crystal, space group, system, functional, remark, result
a-SiO₂ (4.1 Si-CH₃/nm²), -, "O atom (in C11H20O2; bonded to H and C; donating an H bond to O) of reacted 2,2,6,6-tetramethyl-3,5-heptanedione (enol) (turned into C12H23O2 (with CH3 from the slab, on Si)), at a coverage of 0.34/nm²", PBEsol ΔSCF on r²SCAN+rVV10 geometries, "not checked against measurements; one small patch, and a learned potential made the glass; other products may be lower", core-level O 1s binding-energy shift (relative to O bonded to H and C in gaseous Hthd) -1.04 eV
"Al(110) surface carrying 4.4 adsorbed hydrogen atoms per nm², with no termination before adsorption", -, A = 0.90 nm² per surface cell, r²SCAN+rVV10, "a rebuilt layer, which a real surface needn't reach", mean Bader charge per added hydrogen atom bonded to 2 Al -0.85 e; average H–Al bond length of added H bonded to 2 Al 1.755 angstrom
bond scission in adsorbed CH₂CH yielding CH₂C* + H* on the Si/Ti-terminated (131) plane of the C54 polymorph of TiSi₂ (Miller indices for a < b < c), -, -, harmonic transition-state theory on r²SCAN+rVV10//rev-vdW-DF2, the same calculation in rev-vdW-DF2 missed its lab check on barriers, "decadic logarithm of the forward rate coefficient in s⁻¹ at 200 °C 5.6; decadic logarithm of the forward rate coefficient in s⁻¹ at 300 °C 7.0; decadic logarithm of the forward rate coefficient in s⁻¹ at 400 °C 7.9; log10 of the site-normalized backward rate constant in s⁻¹ at unit coverages, 300 °C 8.8"
SiCl₂F adsorbed on the (111) facet of CoSi₂ with Si as the terminating layer, -, -, rev-vdW-DF2, -, sum of net atomic Bader charges over the adsorbate -0.19 e; work function change upon adsorption at one adsorbate per 1.12 nm² 0.56 eV; highest harmonic wavenumber of the adsorbate 799 1/cm
pristine W(110) compared to a-SiO₂ with a surface OH density of 4.1 per nm², -, "initial uptake of HfCl4 after the inhibitor trimethoxy(phenyl)silane (100 Pa; a full layer wherever it stays), under 10 Pa of precursor", transition-state theory on r²SCAN+rVV10 (no better than guessing on published processes), "this method missed its lab check on sticking probabilities; first steps on ideal surfaces, not a film's selectivity; one patch of a glass that a learned potential made; the slab has a lower form; this approach missed its lab check on selectivity; uptake on W(110) may be too high", log10 of the uptake rate ratio of W(110) to SiO₂ at 150 °C 0.0; log10 of the uptake rate ratio of W(110) to SiO₂ at 250 °C 0.0; log10 of the uptake rate ratio of W(110) to SiO₂ at 350 °C 0.0
Chevrel-phase YMo₆Se₈, -, after r2SCAN structural relaxation, LAK + Boltzmann transport with a constant mean free path, the same calculation in r2SCAN missed its lab check; the mean Hall coefficient's sign depends on the scattering that is assumed; so anisotropic that a polycrystal's value can lie far from the mean, "ordinary low-field Hall coefficient R_H for B ∥ a at 295 K (negative for electrons) 10.9 ×10⁻¹⁰ m³/C; low-field ordinary R_H (295 K, H ∥ c) -29.6 ×10⁻¹⁰ m³/C; directionally averaged low-field Hall coefficient R_0 at T = 295 K -2.63 ×10⁻¹⁰ m³/C"
unsupported (110) nanosheet comprising 6 cationic layers of t-Hf₀.₅Zr₀.₅O₂ (P42/nmc), -, "indexed with a = 3.6 Å, b = 3.6 Å, c = 5.2 Å, alternating Hf/Zr layers, coverage of 1 HF per 26 Å² surface cell on each side", LDA on r²SCAN+rVV10 geometries, not checked against measurements; it may have no barrier to the lower form; sensitive to the arrangement of H; only metastable, magnitude of the vacuum-level step across the film 0.01 eV
an O vacancy with added 2 F near the interface of amorphous HfO2 on amorphous In2O3, -, 0.0 Å into the amorphous HfO2 from interface 1, HISS, one site in one model; a lower structure may be missing; includes a wider rearrangement of the stack; not checked against measurements, "ΔE of the passivation reaction with F₂ molecules as reference, E_F = midgap of a-In₂O₃ (ΔE < 0 exothermic) -5.90 eV; passivation reaction energy ΔE (reactants 2 HF, product H₂, negative if exothermic), E_F at amorphous In₂O₃ midgap 0.18 eV"
rutile SnO₂, -, "complex formed by oxygen-site fluorine and tin-site aluminum, global-minimum configuration found for each charge state", DD-r²SCAN, the supercell may bias an open shell's anisotropy; not checked against measurements, "gradient of formation energy against tensile biaxial strain, (001) plane, charge +1, p-type limit (E_F at VBM) 78 meV/%; dE_f/dε (uniaxial stress ∥ [100], tensile ε > 0, q = +1, E_F = E_VBM) 16 meV/%"
Si3N4, P63/m, "β-Si3N4-type structure, in uniaxial strain normal to (10-10), lateral lattice held", r2SCAN, -, true stress σ at a tensile strain of 18% 56.9 GPa; true stress σ at a tensile strain of 19.5% 57.1 GPa; true stress σ at a tensile strain of 20.2% 56.3 GPa; true stress σ at a tensile strain of 21% 32.5 GPa; true stress σ at a tensile strain of 21.8% 26.2 GPa; true stress σ at a tensile strain of 22.5% 21.2 GPa
amorphous In-Ga-Zn oxide (In:Ga:Zn = 5:1:3), -, "12 non-hydroxyl O atoms (those within 4 Å of the defect) at interstitial H (charge +1; as a hydroxyl; nearest metals Zn at 2.3 Å, In at 2.6 Å, In at 2.7 Å, In at 2.7 Å and Zn at 3.0 Å)", r2SCAN, "not checked against measurements; a learned potential made the glass; without the cell's charged background, about 0.2 eV higher per unit of positive charge", average initial-state O 1s BE shift vs. the same atoms in the defect-free cell 0.16 eV
"InGaZnO₄ (amorphous, quench rate = 270 K/ps)", -, "In atom (bonded to 6 O; 3.48 Å from the defect) at interstitial H (charge +1; as a hydroxyl; nearest metals Zn at 2.6 Å, Ga at 2.7 Å, In at 2.7 Å, Zn at 2.7 Å and Zn at 2.8 Å)", LAK on r²SCAN geometries, "such values missed their lab check, which had only other elements; a learned potential made the glass", C_Q (e²qQ/h) of ¹¹⁵In 152 MHz
Ru₂B₃, "P6₃/mmc, No. 194", "single-crystalline, (101̄1) top surface, I ∥ [1̄21̄0], specularity parameter p = 0 at all surfaces", r²SCAN + a Boltzmann size-effect model, not checked against measurements; its bulk resistivity comes from a calculation that missed its lab check, "295 K resistivity of a square nanowire, 5 nm × 5 nm cross-section 18.1 μΩ cm; 295 K resistivity of a square nanowire, 10 nm × 10 nm cross-section 11.5 μΩ cm; 295 K resistivity of a square nanowire, 20 nm × 20 nm cross-section 8.01 μΩ cm"
•C≡Si_3 centre near the polar-face 4H-SiC/SiO₂ interface, -, "0.8 Å into the 4H-SiC from interface 2, the C face, (000-1), of 4H-SiC against SiO2, total charge 0, reaction: C• + H2 → C-H + H", HISS, one path at one site in one model; the same calculation in HSE06 missed its lab check, "initial-state energy on the reaction path, measured from the bare neutral dangling bond and isolated H₂ 0.38 eV; ΔE_TS vs. DB⁰ + H₂(g) 0.62 eV; reaction energy for infinitely separated reactants and products 0.05 eV"
isolated Rh adatom on Ta(110), -, without surface reaction, RPBE, the same calculation in r2SCAN+rVV10 missed its lab check, binding energy relative to the free atom (positive = bound) 6.16 eV
pristine Cu(111) compared to a-HfO₂ with a surface OH density of 6.7 per nm², -, "initial uptake of (cyclopentadienyl)tris(dimethylamido)hafnium after the inhibitor HCOOH (100 Pa; a layer with a one-molecule gap in each cell wherever it stays), under 10 Pa of precursor", transition-state theory on rev-vdW-DF2//r²SCAN+rVV10 (no better than guessing on published processes), "this method missed its lab check on sticking probabilities; first steps on ideal surfaces, not a film's selectivity; one patch of a glass that a learned potential made; the limits are for a further step that takes 1 s or no time; this approach missed its lab check on selectivity; uptake on HfO2 is rough", minimum log10 ratio of the uptake rate on Cu(111) to that on HfO₂ at 350 °C 6.6; upper limit of log10 of the uptake rate on Cu(111) over that on HfO₂ at 350 °C 12.9
polar o-HfO₂ with 3.12% of the cations replaced by Ba and 1.56% of the O sites left vacant as compensation, -, "(111) film, -3% biaxial strain, Hf₃₁BaO₆₃ SQS cell, single domain, axis 1 = long axis, axis 3 ∥ P (fluorite reference)", r2SCAN, not checked against measurements, elastic modulus C44 96 GPa; elastic modulus C55 97 GPa; elastic modulus C66 134 GPa
amorphous In-Ga-Zn oxide (In:Ga:Zn = 3:2:1), -, "O atom (bonded to 2 In and 1 Ga at 1.84 to 2.18 Å), defect-free, quenched sample 2", HSE06 on r²SCAN geometries, such values missed their lab check; a learned potential made the glass, electric quadrupole coupling constant C_Q of the O-17 nucleus 6.66 MHz
ZnO, "P6₃mc, No. 186", "Hg substituting for Zn at a prismatic stacking fault (PSF) on (112̄0), displacement vector 1/2[11̄01], charge state 0", r2SCAN, not checked against measurements, "E_seg at the site nearest the fault plane, negative for binding -0.379 eV"
"thermal ALD of NiSi on Ni/Si-terminated NiSi(111) from NiCp2, then SiH2Cl2", -, "doses: 10 Pa for 2 s then 100 Pa for 10 s, with 5 s purges", a mean-field microkinetic model on rev-vdW-DF2 (worse than guessing on published processes), "this model missed its lab check; the model has no sink for the precursor's carbon, so any that stays limits growth; some by-products' volatility is assumed; no growth of NiSi; that may be false, as this functional puts deposition too far uphill; not yet steady", net Ni gain per ALD cycle at a substrate temperature of 100 °C 0.00 atoms/nm²; net Si gain per ALD cycle at a substrate temperature of 100 °C 0.00 atoms/nm²
the reaction NH2N* → NHN* + H* on Rh(211), -, -, rev-vdW-DF2, this method missed its lab check, E_a from the adsorbed reactant 0.58 eV
wurtzite AlN with Mg on 8.33% of the cation sites and Ti on 8.33% of the cation sites, -, "(0001) film at -1% biaxial strain, one quasi-random Al40Mg4Ti4N48 cell", PBEsol, not checked against measurements, static k value perpendicular to the c-axis at fixed strain 8.98; ε_∥(0) for E ∥ c at fixed strain 11.39
gas-phase dissociative ionization e⁻ + TaCl4(StBu) → TaCl4 + StBu⁺ (rearranged) + 2 e⁻, -, -, PBE0-D3(BJ)//ωB97X-D3(BJ), not checked against measurements, thermochemical reaction threshold ΔE(0 K) 9.04 eV
single gas-phase pair of neutral Li and Pt atoms, -, "zero of energy at infinitely separated atoms, lowest electronic state obtained", scalar-relativistic r²SCAN, "not checked against measurements; lacks spin-orbit coupling, which matters here", interatomic potential energy U(r) at r = 0.7 Å 123.7 eV; interatomic potential energy U(r) at r = 0.8 Å 73.91 eV; interatomic potential energy U(r) at r = 0.9 Å 44.48 eV; interatomic potential energy U(r) at r = 1 Å 26.76 eV; interatomic potential energy U(r) at r = 1.1 Å 16.00 eV; interatomic potential energy U(r) at r = 1.2 Å 9.420 eV